According to DFT (r2SCAN), Os15PtSi16 in No. 146 has a density of 13.41 g cm⁻³, a decomposition energy ΔEd (compound minus competing phases) of 45 meV per atom, an E_coh of 6.67 eV per atom and a DOS at EF of 0.14 per eV per atom.